Computed values

At the rev-vdW-DF2 level, an ordered monolayer of the alkyne C8H6 (R-C≡CH → RCC* + ½ H2, R = phenyl) on clean Ta(110) single-crystal surface (molecular coverage 4.35 nm⁻², 2 per periodic cell) (remark: not checked against measurements) shows a reaction energy per molecule relative to the uncoated surface and gas-phase molecules (negative = favorable) of -4.23 eV, a reaction energy per unit area relative to the uncoated surface and gas-phase molecules (negative = favorable) of -18.4 eV/nm² and a bare-surface work function Φ_0 of 4.98 eV.
According to r2SCAN+rVV10//rev-vdW-DF2, the reaction ZrF4* + AlH3* → AlH3F* + ZrF3* on Al-terminated D023-ZrAl3(110) (remark: this method puts whole depositions too far uphill) has a surface reaction energy ΔE, each adsorbate in its own cell of 1.03 eV.
At the PBEsol on HSE06 geometries level, interstitial Ag in monoclinic HfO2 (space group P21/c) (charge 0, spin 1/2, about C1 symmetry, nucleus: O with 3 Hf at 2.15 to 2.16 Å and 1 Ag at 2.18 Å, 2.18 Å from the atom with the most spin) (remark: this charge is never the stable one; the sign means little, as η is near 1) shows an e²qQ/h for ¹⁷O of 1.69 MHz.
At the PBEsol on r2SCAN+rVV10 geometries level, an antipolar Pbca Hf0.5Zr0.5O2 (211) slab in vacuum (5 cation layers) (indexed with a = 10.0 Å, b = 5.2 Å, c = 5.1 Å, alternating Hf/Zr planes, +1.5% in-plane biaxial strain, unpassivated) (remark: not checked against measurements; it may have no barrier to the lower form; only metastable) shows a specific surface energy (mean of both faces, relative to the equally strained crystal) of 1.31 J m⁻², an E − E_bulk(monoclinic P21/c, unstrained) of 440.5 meV per cation and a vacuum-level difference ΔE_vac between the two sides (absolute value) of 0.04 eV.
According to r2SCAN meta-GGA, an O atom (bonded to 2 In and 2 Zn at 1.93 to 2.25 Å) in amorphous In-Ga-Zn-O (In:Ga:Zn = 2:1:2) (undefected host, quenched structure no. 6) (remark: such values missed their lab check; a learned potential made the glass) has a C_Q(¹⁷O) of 2.07 MHz and an electric-field-gradient (EFG) asymmetry η of 0.17.
According to ωB97X-D3(BJ), the abstraction reaction IrH(PF3)4 + H → Ir(PF3)4 + H2 in the gas phase has a ΔS‡ (298 K, 1 bar, doublet path, vs. separated reactants) of -92.3 J/(mol K) and a ΔZPE‡ (doublet, relative to separated reactants) of -0.7 kJ mol⁻¹.
At the RPBE//rev-vdW-DF2 level, the reaction IrCp(CO)2* → Ir(CO)2* + (Cp)* on Ir(211) precovered with 7.7 CO per nm² (in-plane cell area 1.82 nm²) (remark: the saddle has no imaginary mode on a rigid slab; the clean surface's value is doubtful) shows a ΔE_TS relative to the clean surface (gas-phase reference for both) of 3.63 eV.
According to HSE06-D3(BJ)//r2SCAN+rVV10, the reaction Ga(tfac)* + Htfac(g) → Ga(tfac)2* + H* (on O) (tfac = trifluoroacetylacetonate) at a top Ga atom (originally bonded to 3 O) on β-Ga2O3 (010), clean surface (surface area of 1.37 nm² per cell) (remark: not checked against measurements; a state may be metastable; crowded by its periodic images; the surface is metastable, as it has a lower form) has a reaction energy of the ligand's uptake of -2.34 eV.
According to harmonic transition-state theory on optB88-vdW//rev-vdW-DF2, the reaction MoI4* → MoI3* + I* on Si-terminated tetragonal MoSi2(112) precovered with 8.1 Cl per nm² (1.24 nm² cell) (remark: the same calculation in rev-vdW-DF2 missed its lab check on clean surfaces' barriers; the layer has a lower arrangement that the search missed; the surface itself rearranges; the layer rearranges into a higher form than its reference, and a lower one may exist; may include a further rebuilding of the surface; no saddle, and the path may rise further; may be too fast, as any rise to the separated fragments isn't counted) has a log10(reaction probability per collision from the gas) at 300 °C, site blocking by the layer ignored of -18.1.
At the r2SCAN ΔSCF on HSE06 geometries level, an O atom (bonded to 1 Si at 1.65 Å, 1 Hf at 2.08 Å and 1 Zr at 2.31 Å; 3.2 Å from the defect's centre; 0.9 Å into the orthorhombic Hf0.5Zr0.5O2 from the interface) at an O vacancy (charge +2; 1.9 Å into the amorphous SiO2 from the interface) in a stack of o-Hf0.5Zr0.5O2(100) on a-SiO2 (remark: atoms' shifts narrowly missed their lab check; one small model of the interface; the alloy is an ordered stand-in; includes a wider rearrangement of the stack; atoms move off their sites; the defect has rebonded away from its first site) shows an O 1s core-level binding energy shift, referenced to the mean line inside orthorhombic Hf0.5Zr0.5O2 without the defect of 1.52 eV.
According to rev-vdW-DF2, the reaction Rh(acac)3* + O* → Rh(CH3C(O)CHC(CH2)O)(acac)2* + OH* on Rh(211) precovered with 5.6 O per nm² (1.78 nm² cell, acac: acetylacetonate) has a transition-state C–H bond length for the bond being broken of 1.33 Å, a length of the forming H-O bond in the transition state of 1.24 Å, a ν_imag of the transition state (magnitude, slab frozen) of 1166 cm^-1, a q_Bader(ads) at the TS of -0.32 e and a zero-point vibrational energy correction to the forward reaction barrier of -0.15 eV.
At the DD-r2SCAN level, the Al_{Si}–Al_{Si} center in sinoite (Si2N2O) (lowest-energy configuration for each charge state) (remark: not checked against measurements) shows a relaxation volume ΔV_rel of the -1 charge state, Fermi energy at the valence band edge of 14.7 Å^3 and a relaxation volume of the defect with charge -1, electron chemical potential at the CBM of 4.5 Å^3.
According to PBEsol on HSE06 geometries, the Co_{Ti} defect in rutile TiO2 (space group #136) (charge +1, spin 1, about C1 symmetry, nucleus: O with 3 Ti at 1.93 to 1.99 Å, 2.83 Å from the atom with the most spin, mean of 2 alike) (remark: this charge is never the stable one) has an isotropic ¹⁷O hyperfine constant A_iso of -1.08 MHz, a ¹⁷O anisotropic HFCC A_aniso (A∥ = A_iso + 2A_aniso) of -1.85 MHz, an e²qQ/h for ¹⁷O of 0.97 MHz and a site spin magnetisation (Voronoi-cell integration) of 0.023 electrons.
At the r2SCAN meta-GGA level, Ni substituting for Al at the Σ5 (310)[001] symmetric tilt grain boundary in IrAl with the CsCl structure (Al substitutional site, 1.3 Å off the boundary plane, 1 solute/0.85 nm²) (remark: not checked against measurements) shows a segregation energy relative to a substitutional site in bulk IrAl (negative = favorable segregation) of -0.28 eV.
According to DD-r2SCAN, the As_{Si}–N_{i} center in 4H-SiC (space group #186) (lowest-energy configuration for each charge state) (remark: not checked against measurements) has an Ω_rel at q = 0 of 11.9 Å^3, a strain derivative of the formation energy in charge state 0 under tensile biaxial strain in the (001) plane of -435 meV/%, a dE_f/dε for uniaxial stress ∥ [100] (ε > 0 in tension, q = 0, min. over orientations) of -249 meV/% and a strain derivative of the defect formation energy for uniaxial stress along [100] (tensile strain positive), charge state 0, maximum over defect orientations of -56 meV/%.
According to B2GP-PLYP-D3(BJ)//ωB97X-D3(BJ), gaseous Cr(CO)5(PH3) (name: pentacarbonyl(phosphine)chromium) (remark: not checked against measurements; spin-contaminated) has an adiabatic electron affinity for forming the anion as weakly bound fragments of 0.03 eV and an anion vertical detachment energy (anion consists of loosely bound fragments) of 1.92 eV.
At the rev-vdW-DF2 level, MoO2I2 adsorbed on Mo(110) with an Zn precoverage of 14.3 nm⁻² (in-plane cell area 1.12 nm²) (remark: an adsorbed state may be short-lived; it may split as it lands) shows a shortest Mo–Zn bond length between adsorbate and surface of 2.56 Å, a shortest I–Zn bond length between adsorbate and surface of 2.83 Å, a shortest O–Zn bond length between adsorbate and surface of 2.08 Å, a r_max(Mo–I), adsorbate-internal bonds of 3.07 Å and a r(Mo–O) within the adsorbate of 1.77 Å.
At the r2SCAN meta-GGA level, cleavage on the (110) plane of BeTe (space group F-43m) (cut between atomic planes 2.00 Å apart, with Be and Te outermost on both sides) (remark: not checked against measurements) shows a relaxed cleavage energy (sum over both faces, 1×1 cell) of 0.898 J m⁻², an unrelaxed work of separation (both surfaces combined) of 1.674 J m⁻², a theoretical cohesive strength for rigid-block separation of 11.7 GPa, a separation δ at maximum traction of 0.6 Å and an unrelaxed cleavage energy per broken bond of 1.18 eV.
According to r2SCAN+rVV10 on rescaled rev-vdW-DF2 geometries, Zn substituting for one Cu atom at a depth of 1.8 Å in Cu(100) (remark: the same calculation in rev-vdW-DF2 missed its lab check on pure metals) has an E_sub (Zn replacing Cu, solid Zn and Cu as references) of -0.23 eV and an E_seg (vs. equivalent site 5.4 Å deep, negative when this site is preferred) of 0.04 eV.
At the HSE06 on r2SCAN geometries level, C_As substitutional defect at a 30° Shockley partial with Al core in AlAs (space group #216) (Burgers vector 1/6⟨112⟩, line along ⟨110⟩, glide plane (111), core structure: glide set, with its core atoms paired along the line, one defect per 16.1 Å of line) (remark: not checked against measurements; includes the potential of a charged line, which depends on the cell) shows an ε(+1/-1) − E_VBM,bulk at the core of 1.31 eV.
At the HSE06 hybrid DFT level, Ag on Zn's site next to Li on Zn's site in wurtzite ZnO (space group P63mc) (charge -1, spin 1/2, about Cs symmetry, nucleus: Zn with 4 O at 1.92 to 1.98 Å, 3.21 Å from the atom with the most spin, mean of 2 alike) shows a C_Q(⁶⁷Zn) of -6.59 MHz, an EFG asymmetry (V_xx − V_yy)/V_zz of 0.83, a site spin magnetisation (Voronoi-cell integration) of 0.000 electrons, a N_s↑ − N_s↓ in the atom's PAW sphere of -0.002 electrons, a p-projected spin magnetization within the atom's PAW sphere of -0.002 electrons and an atomic d spin population ρ_d (PAW sphere) of 0.005 electrons.
According to RPBE on rescaled r2SCAN geometries, C trapped at a vacancy of Mo in Mo3Si (space group Pm-3n) (remark: not checked against measurements) has a log10 of the vacancy concentration per host atom required to trap 50% of the C at 100 °C of -29.5, a log10 of the vacancy concentration per host atom required to trap 50% of the C at 400 °C of -16.7 and a log10 of the vacancy concentration per host atom required to trap 50% of the C at 800 °C of -10.8.
At the PBE0-D3(BJ)//ωB97X-D3(BJ) level, the gas-phase oxidative addition RhCp(CO) + H2S → RhHCp(SH)(CO) (remark: the same calculation in ωB97M-V missed its lab check on activation energies) shows a ΔH‡ (298 K, singlet path, vs. separated reactants) of -106.2 kJ mol⁻¹.
At the LAK on r2SCAN geometries level, an In atom (bonded to 5 O and 1 H; to 5 O without the defect; 2.04 Å from the defect) at an O vacancy holding one H (charge +1; as H on metal; the missing O was bonded to 3 In and 1 Ga; nearest metals Ga at 1.9 Å, In at 2.1 Å, In at 2.3 Å, In at 2.7 Å and In at 3.6 Å) in a-InGaO (In:Ga = 1:2) (remark: such values missed their lab check, which had only other elements; a learned potential made the glass) shows a ¹¹⁵In nuclear quadrupole coupling constant (C_Q) of 182 MHz.
According to r2SCAN meta-GGA, the O_{i} defect in MgO (space group #225) (charge 0, D3d symmetry, local vibrational mode: the only one, mainly a stretch of O-O) has a fraction of the mode's kinetic energy on one O atom 1.42 Å from the defect O atom of 0.50, a proportion of the vibrational mode's kinetic energy localised on the oxygen of the defect of 0.49 and an angle of the mode eigenvector to a ⟨111⟩ axis at the defect's oxygen atom of 0 °.
At the ωB97M-V//ωB97X-D3(BJ) level, the gas-phase dissociative ionization e⁻ + Ta(CH2SiMe3)Cl4 → TaCl4⁺ + CH2SiMe3 + 2 e⁻ (remark: not checked against measurements) shows an E_th (thermochemical, 0 K) of 9.81 eV.
At the r2SCAN meta-GGA level, Zr diffusion in bulk hcp Ru (remark: this method missed its lab check) shows an activation energy for migration of the Zr–vacancy pair on Ru sites of 2.35 eV.
At the PBEsol + non-self-consistent spin-orbit coupling on rescaled r2SCAN geometries level, a freestanding 1.94-nm-thick (100)-oriented thin film of IrSi (space group #62) (21-atomic-layer slab, Si-terminated on both sides, unrelaxed spacing of 1.00 Å to the subsurface Ir layer) shows an electronic density of states at the Fermi energy, N(E_F) of 0.487 states/(eV atom).
At the r2SCAN on HSE06 geometries level, the F_{O}–Ga_{Al} center in theta-Al2O3 (charge 0, spin 1/2, on the Al site with 4 O at a mean 1.77 Å and the O site with 3 Al at a mean 1.83 Å, about Cs symmetry, nucleus: Al with 6 O at 1.82 to 2.02 Å, 3.25 Å from the atom with the most spin, mean of 2 alike) (remark: this charge is never the stable one; the isotropic part lacks core polarization) shows an isotropic component of the aluminum-27 hyperfine interaction of 22.2 MHz and an axial part b of the aluminum-27 hyperfine interaction (A∥ = A_iso + 2b) of 1.08 MHz.
According to r2SCAN+rVV10//rev-vdW-DF2, the SiH2I2* → SiH2I* + I* step on Si-terminated NbSi2(10-12) at a N(CH3)2 precoverage of 3.9 nm⁻² (in-plane cell area 1.53 nm²) (remark: the same calculation in rev-vdW-DF2 missed its lab check on clean surfaces' barriers; the layer rearranges into a higher form than its reference, and a lower one may exist; only an estimate, as no saddle converged; it binds differently on the clean surface) has a ΔE_TS relative to the clean surface (gas-phase reference for both) of 1.91 eV.
According to HSE06 on r2SCAN geometries, a Zn atom (bonded to 3 O and 1 H; to 4 O without the defect; 1.68 Å from the defect) at an O vacancy holding one H (charge +1; as H on metal; the missing O was bonded to 1 In, 1 Ga and 2 Zn; nearest metals Zn at 1.9 Å, Zn at 2.0 Å, Ga at 2.4 Å, In at 2.4 Å and Zn at 2.9 Å) in amorphous In-Ga-Zn-O (In:Ga:Zn = 1:3:6) (remark: such values missed their lab check; a learned potential made the glass) has a ⁶⁷Zn quadrupolar coupling constant C_Q of -17.7 MHz.
According to PBEsol on HSE06 geometries, Ga on P's site in zinc-blende GaP (space group F-43m) (charge 0, spin 1, about C3v symmetry, nucleus: Ga with 4 Ga at 2.35 to 2.50 Å, part of the defect and with the most spin) (remark: the ground state is unsure) has a site spin magnetisation (Voronoi-cell integration) of 0.457 electrons.